crystal & space group & case & theory & remark & result \\
\hline
HfZrO4 & Pc & Y on Zr's site, polar orthorhombic phase, Hf and Zr in alternate (001) planes, charge +1, spin 1, about C1 symmetry, nucleus: Zr with 7 O at 2.08 to 2.19 Å, 2.13 Å from the atom with the most spin & HSE06 & a lower, rearranged state exists & quadrupole coupling eQVzz/h of ⁹¹Zr 12.1 MHz; field-gradient asymmetry η 0.62; net spin on the atom (in its Voronoi cell) -0.021 electrons; net s spin on the atom (in its PAW sphere) -0.004 electrons; net p spin on the atom (in its PAW sphere) -0.001 electrons; net d spin on the atom (in its PAW sphere) -0.016 electrons \\
ZrSiO4 & I41/amd & vacancy of O next to a vacancy of O, charge +1, spin 1/2, about C2v symmetry, nucleus: Zr with 7 O at 2.05 to 2.25 Å, 3.7 Å from the atom with the most spin, mean of 2 alike & HSE06 & not checked against measurements & quadrupole coupling eQVzz/h of ⁹¹Zr -50.5 MHz; field-gradient asymmetry η 0.23 \\